Computed values

We ran HSE06 hybrid DFT on H6 Mg2 Sr1 in P4/mmm and found that its theoretical largest Eg near the Fermi energy is 3.763 eV and its theoretical energy separation between the highest filled and lowest empty states is 3.763 eV.
We ran r2SCAN+rVV10 on a Mo atom occupying a Nb lattice site in C1 In1 Nb1 V1 in P3̄m1 (1 of 8 replaced) (remark: doubtful: the average over energy may be far from the value at the Fermi level itself, and can even change the other way) and found that its near-Fermi-level density of states (DOS, window half-width ≈ 0.4 eV) is 0.565 states/eV per atom.
When a neutral La-on-Cu antisite (6-fold site) in LaCu7O12 in Im-3 (40-atom cell) is calculated with DFT (PBEsol), the near-Fermi-level density of states (DOS, window half-width ≈ 0.4 eV) is 0.354 states/eV per atom.
We ran DFT (PBEsol) on the Al1 In4 P4 Sb1 (112̄0) surface in Cm (slab thickness = 6.3 Å) and found that its theoretical Eg (direct) is 0.414 eV.
When the Cu2 Pd1 Ti2 Zn2 (101̄1) surface in R3̄m (slab thickness = 10.8 Å) is calculated with HSE06 hybrid DFT (remark: doubtful: it includes the strain energy of another functional's geometry), the E_surf is 2.0 J/m².
We ran r2SCAN meta-GGA on Sc15WSi32 in P1 and found that its near-Fermi-level density of states (DOS, window half-width ≈ 0.4 eV) is 0.340 states/eV per atom.
We ran rev-vdW-DF2 on a Zr atom occupying a Mo lattice site in Cr3Si-type Mo₃Sn (1 of 24 replaced) (remark: doubtful: it includes the strain energy of another functional's geometry) and found that its substitutional energy is -1.1 eV.
We ran HSE06 hybrid DFT on neutral B at an interstitial site in Au14 In1 Zn1 in P4/mmm (32 atoms per supercell) and found that its near-Fermi-level density of states (DOS, window half-width ≈ 0.4 eV) is 0.245 states/eV per atom.
When Cl1 H2 Y1 in P6/mmm is calculated with SCAN (remark: doubtful), the directionally averaged hole effective mass (harmonic mean) is 0.123 m₀.
We ran DFT (PBEsol) on Br6 Cr1 Li1 Rb2 in P3̄m1 and found that its lowest optical phonon frequency at Γ (imaginary shown as negative) is 24.15 1/cm.
When Zr4Pd3PtIn8 in I4/mmm is calculated with HSE06 hybrid DFT, the theoretical electronic band gap is 0.0 eV.
When a Mn atom occupying a Ti lattice site (site 5 of 5) in Si8 Ti7 V1 in Pmmm (1 of 14 replaced) is calculated with optB86b-vdW, the near-Fermi-level density of states (DOS, window half-width ≈ 0.4 eV) is 0.669 states/eV per atom, the spin polarization near the Fermi level is 0.40 %, the total spin moment per cell is 2.874 μ_B and the maximum site-projected spin moment is 2.465 μ_B.
When the Ir3 La2 Ru1 (101̄0) surface in P6₃/mmc (slab thickness = 9.4 Å) is calculated with HSE06 hybrid DFT, the near-Fermi-level density of states (DOS, window half-width ≈ 0.2 eV) is 0.399 states/eV per atom.
We ran DFT (PBEsol) on a freestanding sheet of Mo2 S1 Se2 Te1 (remark: doubtful) and found that its ionisation energy is 5.0 eV.
When the Pd8 Sb1 Te2 (100) surface in C2/m (slab thickness = 7.1 Å) is calculated with PET-OMat-S (machine-learned potential), the E_surf is 0.4 J/m².
When the (100) surface of In5GaP6 in C2 (6.2 Å film) is calculated with HSE06 hybrid DFT, the theoretical electronic band gap is 1.3 eV.